DFT results

r2SCAN meta-GGA run on ferroelectric CDA finished: electron effective mass = 0.52 m₀
r2SCAN meta-GGA run on Cu₂NiGeS₄ [#5] finished: separation of the two highest valence bands in the VBM spin channel = 0.05 eV